formula, space group, system, theory, single-atom carbon binding energy in the host [eV], volume change on inserting one C atom [Å³], M_tot(host cell + one C atom) − M_tot(host cell) [Bohr magnetons]
Ti6TaPd9, "P4mm, No. 99", C interstitial, DFT-r2SCAN, 0.44, 4.4, 0.72